Computed values

Compound, Space group, Case, Functional, Remark, Workfunction [eV]
HfTaNb2S8, -, "Te_S center (next to 2 Nb and 1 Ta) in a sheet, 1 in every 24 substituted", DFT-r2SCAN, doubtful, 5.48
Hf5CN4, C2/m, "(100) surface, 18.5 Å film", optB88-vdW, -, 4.12